First-principles data

With PBEsol, we obtain for a two-dimensional crystal of SnSe (fixed GeSe cell) an average nearest-neighbor distance ⟨d$_{NN}$⟩ of 2.722 Å, a thickness between the outermost atoms of 3.398 Å and a mean Sn-site bond distance (CN = 3) of 2.845 Å. Calculations on a two-dimensional crystal of ordered InTe$_{0.5}$Se$_{0.375}$S$_{0.125}$ (biaxial in-plane strain ε = +0.75%) with PBEsol yield an average nearest-neighbor distance ⟨d$_{NN}$⟩ of 2.710 Å, a thickness between the outermost atoms of 5.437 Å, a smallest first-neighbour distance of indium of 2.580 Å and a longest center-to-vertex distance in the In coordination polyhedron of 2.809 Å. With LDA, we obtain for TaWCrP3 (space group P3m1) (on the lattice of TaWMoP3) an average nearest-neighbor distance ⟨d$_{NN}$⟩ of 2.428 Å and a mean Cr-site bond distance (CN = 6) of 2.357 Å. Calculations on wurtzite CuI (space group P63mc) (+1.6% uniaxial strain along [0001], other dimensions held) with PBE yield an average nearest-neighbor distance ⟨d$_{NN}$⟩ of 2.646 Å, a smallest first-neighbour distance of iodine of 2.646 Å and a longest center-to-vertex distance in the I coordination polyhedron of 2.653 Å. Calculations on W$_2$SeO$_9$ (space group No. 65) (fixed W$_2$MoO$_9$ cell) with PBE yield an average nearest-neighbor distance ⟨d$_{NN}$⟩ of 1.912 Å and a mean Se-site bond distance (CN = 6) of 1.908 Å. Calculations on Al$_2$O$_3$ (space group No. 12) (fixed Ga$_2$O$_3$ cell) with PBE yield an average nearest-neighbor distance ⟨d$_{NN}$⟩ of 1.862 Å and a mean first-shell distance at the Al site of 1.957 Å. Calculations on InS (space group No. 225) (fixed GdS cell) with PBEsol yield an average nearest-neighbor distance ⟨d$_{NN}$⟩ of 2.760 Å and a mean In-site bond distance (CN = 6) of 2.760 Å. Calculations on Ag2Cu3 (space group R-3m) (+2.25% shear strain between [1-100] and [0001]) with r2SCAN yield an average nearest-neighbor distance ⟨d$_{NN}$⟩ of 2.571 Å, a smallest first-neighbour distance of silver of 2.702 Å and a longest center-to-vertex distance in the Ag coordination polyhedron of 3.009 Å. With PBE, we obtain for ordered Ta$_{0.5}$Nb$_{0.5}$O$_2$ (space group No. 113) ([001]–[100] shear strain: +1.5%) an average nearest-neighbor distance ⟨d$_{NN}$⟩ of 2.027 Å, a smallest first-neighbour distance of tantalum of 2.025 Å and a longest center-to-vertex distance in the Ta coordination polyhedron of 2.073 Å. Calculations on LuYTa2O8 (space group C2) (on the lattice of ScYTa2O8) with PBE yield an average nearest-neighbor distance ⟨d$_{NN}$⟩ of 1.959 Å and a mean Lu-site bond distance (CN = 8) of 2.317 Å. With PBE, we obtain for Ca2TiMoO6 (space group I4/m) (on the lattice of Sr2TiMoO6) an average nearest-neighbor distance ⟨d$_{NN}$⟩ of 2.111 Å and a mean Ca-site bond distance (CN = 12) of 2.818 Å. With PBE+D3(BJ), we obtain for Hf2Sn2Se3S5 (space group Cm) (+1.5% shear strain between [010] and [100]) an average nearest-neighbor distance ⟨d$_{NN}$⟩ of 2.579 Å, a smallest first-neighbour distance of selenium of 2.657 Å and a longest center-to-vertex distance in the Se coordination polyhedron of 2.741 Å. Calculations on LiHg$_3$Ga$_3$Bi (space group No. 99) (fixed LiTl$_3$Ga$_3$Bi cell) with PBEsol yield an average nearest-neighbor distance ⟨d$_{NN}$⟩ of 2.952 Å and a mean Hg-site bond distance (CN = 13) of 3.347 Å. With PBEsol, we obtain for CaAgNiP$_2$ (space group No. 119) (fixed BaAgNiP$_2$ cell) an average nearest-neighbor distance ⟨d$_{NN}$⟩ of 2.636 Å and a mean Ca-site bond distance (CN = 16) of 3.408 Å. With PBEsol, we obtain for a two-dimensional crystal of TiSnS$_4$ an average nearest-neighbor distance ⟨d$_{NN}$⟩ of 2.459 Å, a thickness between the outermost atoms of 2.903 Å, a unit cell dimension a of 3.493 Å, a cell length b of 6.204 Å and a mean S-site bond distance (CN = 3) of 2.496 Å. With r2SCAN, we obtain for ordered Ga$_{0.75}$Al$_{0.25}$N (space group No. 12) (fixed Sc$_3$AlN$_4$ cell) an average nearest-neighbor distance ⟨d$_{NN}$⟩ of 2.132 Å and a mean Ga-site bond distance (CN = 6) of 2.221 Å. Calculations on a two-dimensional crystal of GeSb$_2$Te$_4$ (uniaxially strained in-plane by -0.5%, normal to a shortest lattice vector) with r2SCAN yield an average nearest-neighbor distance ⟨d$_{NN}$⟩ of 2.964 Å, a thickness between the outermost atoms of 11.15 Å, a smallest first-neighbour distance of tellurium of 2.808 Å, a longest center-to-vertex distance in the Te coordination polyhedron of 3.324 Å and a transverse in-plane strain ε$_{trans}$ of 0.142 %. Calculations on PdS$_2$ (space group No. 205) (fixed PdSe$_2$ cell) with PBE yield an average nearest-neighbor distance ⟨d$_{NN}$⟩ of 2.270 Å and a mean S-site bond distance (CN = 4) of 2.522 Å. Calculations on YGa$_3$ (space group No. 221) (fixed YAl$_3$ cell) with PBE yield an average nearest-neighbor distance ⟨d$_{NN}$⟩ of 3.012 Å and a mean Ga-site bond distance (CN = 12) of 3.012 Å. Calculations on Pb$_2$SrP$_2$O$_8$ (space group No. 166) (fixed Ba$_2$SrP$_2$O$_8$ cell) with PBEsol yield an average nearest-neighbor distance ⟨d$_{NN}$⟩ of 1.753 Å and a mean Pb-site bond distance (CN = 10) of 2.822 Å. With r2SCAN+D3(BJ), we obtain for InSbSe$_3$ (space group No. 160) (+1.5% biaxial (0001) strain at constant perpendicular cell length) an average nearest-neighbor distance ⟨d$_{NN}$⟩ of 2.773 Å, a smallest first-neighbour distance of indium of 2.681 Å and a longest center-to-vertex distance in the In coordination polyhedron of 2.937 Å. With r2SCAN, we obtain for wurtzite AlP (space group No. 186) (-3.6% biaxial (11-20) strain at constant perpendicular cell length) an average nearest-neighbor distance ⟨d$_{NN}$⟩ of 2.306 Å, a smallest first-neighbour distance of phosphorus of 2.306 Å and a longest center-to-vertex distance in the P coordination polyhedron of 2.318 Å. Calculations on Be5Hf (space group P6/mmm) (+3% shear strain between [1-100] and [0001]) with PBE yield an average nearest-neighbor distance ⟨d$_{NN}$⟩ of 2.216 Å, a smallest first-neighbour distance of hafnium of 2.615 Å and a longest center-to-vertex distance in the Hf coordination polyhedron of 2.880 Å. With PBE, we obtain for ordered Ge$_{1.5}$Sn$_{1.5}$N$_4$ (space group No. 6) (+2% strain along the [001] axis, no transverse cell relaxation) an average nearest-neighbor distance ⟨d$_{NN}$⟩ of 1.924 Å, a smallest first-neighbour distance of nitrogen of 1.868 Å and a longest center-to-vertex distance in the N coordination polyhedron of 2.117 Å.